compound  space group  method  result
HfTa5Ru6  Cmmm  r2SCAN  unscreened Drude plasma frequency ħω_p 4.40 eV; lowest of the three principal unscreened plasma energies 3.76 eV; lowest bulk plasmon energy 16.77 eV; total solar absorptance of an opaque surface 42 %; T_vis of a 10 nm film 19 %; spectral extent of optical hyperbolicity 0.00 eV
Rb2Mg3NpF12  R-3m  HSE06  calculated smallest direct band-gap energy E_g,dir 3.97 eV
YAl3Ge3  R-3  r2SCAN  ρλ figure of merit along the worst transport axis 119 ×10⁻¹⁶ Ω m²
MgCrF5  P21/c  r2SCAN+U  second-order elastic constant C46 5.2 GPa
Ba3LaLuS6  R-3c  r2SCAN+rVV10  effective mass of electrons 1.20 m_0
AgHg2RhF8  P2/m  r2SCAN+rVV10  EFG V_zz (Ag) 4.89 ×10²¹ V/m²; silver electric field gradient (EFG) asymmetry parameter 0.86; EFG V_zz (Rh) -7.23 ×10²¹ V/m²; rhodium electric field gradient (EFG) asymmetry parameter 0.38
Sr2PdZnGa2  Ibam  r2SCAN  real part of the dielectric function at 633 nm -4.5; optical dielectric constant (imaginary part, 633 nm) 16
La2GaGe2  C2/m  r2SCAN  absorptive part of the interband relative permittivity at 0.5 eV 37; absorptive part of the interband relative permittivity at 0.75 eV 29; absorptive part of the interband relative permittivity at 1 eV 23; absorptive part of the interband relative permittivity at 1.25 eV 24; absorptive part of the interband relative permittivity at 1.5 eV 20; absorptive part of the interband relative permittivity at 2 eV 19